compound  space group  case  functional  remark  result
amorphous SiO2 with a surface OH density of 4.1 nm⁻²  -  band of the symmetric C-H stretch of CH3 bonded to Si (3 modes per cell) at the reacting site after the step O-H* + SiMe3(OEt) → O-SiMe3* + EtOH, 1.5 nm² cell  r2SCAN+rVV10  one small patch, and a learned potential made the glass; the product may have lower forms  mean length of the stretching bonds 1.094 Å; Cartesian force constant between the bond's two atoms (along the bond) 30.1 eV/Å²
short-circuited VN(111)/Al0.67Sc0.33N(0001)/VN(111) capacitor with a wurtzite film and N-terminated electrodes  -  8 cation planes thick, ordered alloy with zigzag chains of the rarer cation, rock-salt VN strained to fit the film, abrupt single-domain model  spin-polarized r2SCAN+rVV10 on geometries relaxed without spin  the same calculation in r2SCAN+rVV10 missed its lab check; an electrode reconstructed; sensitive to spin; includes any change in the interface's bonding  change in the electron barrier on polarization switching (pointing away from the electrode minus toward it) -0.02 eV
the reaction BHOH* → BH* + OH* on Mo(111)  -  -  optB88-vdW//rev-vdW-DF2  the same calculation in rev-vdW-DF2 missed its lab check  activation barrier from the adsorbed reactant 0.48 eV
InGaZnO4 (amorphous, low density, 5.53 g/cm³)  -  Zn atom (bonded to 4 O at 1.94 to 2.04 Å) (the highest in coupling of 3 such), defect-free, quenched sample 1  r2SCAN with semicore states  such values missed their lab check; a learned potential made the glass  quadrupole coupling C_Q of ⁶⁷Zn 23.1 MHz
4H-SiC  P63mc  vacancy of Si, 4H polytype, charge -2, spin 1, on the quasi-cubic site of Si, about Cs symmetry, nucleus: Si with 4 C at 1.82 to 1.91 Å, 3.68 Å from the atom with the most spin, mean of 4 alike  DD-PBE0 on HSE06 geometries  not fully relaxed; the isotropic part lacks core polarization  isotropic ²⁹Si hyperfine coupling a 12.4 MHz; axial ²⁹Si hyperfine coupling b (A∥ = a + 2b) 0.28 MHz
ferroelectric LiNbO3  R3c  tungsten interstitial defect (W_{i})  r2SCAN with HSE06 band edges  a lower state may be missing; a further charge may be stable; the guest may have taken a host atom's site  highest stable charge 6 e
Al3Nb  I4/mmm  Cu on Al's site, the 4d Al site, D022 structure  r2SCAN + defect scattering theory  not checked against measurements; only the initial slope, as a whole at.% may add far less  residual resistivity in the dilute limit (averaged over directions) 80.6 μΩ cm per at.%; residual resistivity in the dilute limit (along a) 41.0 μΩ cm per at.%; residual resistivity in the dilute limit (along c) 160 μΩ cm per at.%
Mo2N  I41/amd  free-standing 0.48 nm diameter [001] nanowire, 12 atoms per repeat, as Mo8N4  PBEsol on rescaled r2SCAN geometries  -  density of states at the Fermi level 0.785 states/(eV atom)
amorphous Si3N4 with 4.3 NH2 and 4.3 NH per nm²  -  reaction [C4H10N]H* + HfCp(NMe2)3 → [C4H10N]Hf(C5H5)(NMe2)2* + HNMe2 (HfCp(NMe2)3 = (cyclopentadienyl)tris(dimethylamido)hafnium) at a full inhibitor layer of butylamine (bound by BuNH2 → C4H11N*; 1.7 per nm²), 1.16 nm² cell, gas at 10 Pa  transition-state theory on r2SCAN+rVV10  not checked against measurements; an unconfirmed saddle; its edge-sharing tetrahedra may be unusually reactive; one patch of a glass that a learned potential made; other bonds change too; the slab has a lower form; with estimated vibrations  Arrhenius activation energy of the reaction from the adsorbed state (250 °C) 0.91 eV; log10 of the prefactor of the reaction from the adsorbed state in s⁻¹ (250 °C) 11.9; log10 of the rate constant of the reaction from the adsorbed state in s⁻¹ (250 °C) 3.1; log10 of the reaction probability per collision (250 °C) -6.9
the reaction cyclo[C(CH3)(SiCl)CHCHCHCH]* → cyclo[C(CH3)(Si)CHCHCHCH]* + Cl* on Si-terminated PtSi(011) (axes b < a < c)  -  -  rev-vdW-DF2  -  Si-Cl distance in the transition state (breaking bond) 2.68 Å; magnitude of the transition state's imaginary frequency (rigid slab) 59 cm-1; net Bader charge on the adsorbate in the transition state -0.78 e; zero-point correction to the forward barrier -0.03 eV
amorphous In-Ga-Zn-O (In:Ga:Zn = 2:1:2)  -  O atom (bonded to 1 In, 1 Ga and 2 Zn; 3.55 Å from the defect) at interstitial H (charge -1; as a hydroxyl; nearest metals Ga at 2.5 Å, Ga at 2.6 Å, Zn at 2.7 Å, Zn at 2.7 Å and Zn at 3.0 Å)  LAK on r2SCAN geometries  such values missed their lab check; a learned potential made the glass; it may ionize in a larger cell; metals trap two of the electrons, and in HSE06 such forms are almost never as stable as charge +1; includes a lasting rearrangement of the glass; the sign means little, as η is near 1  quadrupole coupling C_Q of ¹⁷O -1.95 MHz
Al1 N1  P63mc  PKA on the N sublattice, wurtzite structure, bonded to 4 Al, 192-atom cell at 0 K, kicked along [-1 0.57 0.43 0.55], 33° from pointing at a bonded neighbour, on a line that passes 1.0 Å from the Al atom 1.6 Å ahead, one trajectory after a recoil of 20.6 eV  r2SCAN molecular dynamics  -  kinetic energy of the struck atom (at 2.71 fs) 17.97 eV; kinetic energy of the struck atom (at 3.42 fs) 16.34 eV; kinetic energy of the struck atom (at 5.84 fs) 10.29 eV; kinetic energy of the struck atom (at 7.79 fs) 8.55 eV; kinetic energy of the struck atom (at 12.09 fs) 6.16 eV; kinetic energy of the struck atom (at 17.88 fs) 2.64 eV
loss of Br⁻ from SiFBr2I on gas-phase electron attachment to leave neutral SiFBrI  -  -  PBE0-D3(BJ)//ωB97X-D3(BJ)  not checked against measurements  thermochemical threshold energy at 0 K 0.52 eV
amorphous SiC:H with a hydrogen content of 42 at.% (simulation cell Si40C44H60)  -  reaction Si-CH3 + HCl → Si-Cl + CH4 of one molecule with one Si-CH3 bond, at one 1.89 Å bond picked for a low product, with the attacked Si bonded to 4 C, and the leaving C to 3 H and 1 Si at angles of 104°, 109° and 122° to the bond, before the molecule comes  r2SCAN+rVV10  the glass is a bond-switching model  Bader charge of the attacked Si 2.79 e; Bader charge of the leaving C -0.72 e
Ru(cyclo[CCHCHCHCHCH])(chd) adsorbed on Ru(0001) precovered with 1.3 C6H6 per nm²  -  1.59 nm² cell, chd: 1,3-cyclohexadiene  rev-vdW-DF2  this method missed its lab check on clean surfaces  formation energy (against Ru(s), CH4(g) and H2(g)) 10.71 eV; change in adsorption energy from the clean surface (positive if weaker) 0.57 eV
HfF4(100) with one added HfF4 unit  -  1.52 nm² cell  r2SCAN+rVV10  -  highest occupied level of the slab (relative to vacuum) -10.51 eV; lowest unoccupied level of the slab (relative to vacuum) -4.85 eV